Computed values

1. tetragonal Hf$_{2}$MnB$_{2}$ in P4/mbm, Re dopant on a Mn site, 1 in 6: PBEsol+DMFT largest long-lived d-shell local moment in the paramagnetic state 0.344 Bohr magnetons, maximum instantaneous local moment of a d shell 1.888 Bohr magnetons
2. germanium-III, substitutional Ag atom (site 1 of 2), 1 in 48: DFT (PBEsol) computed energy gap between occupied and unoccupied states 0.000 eV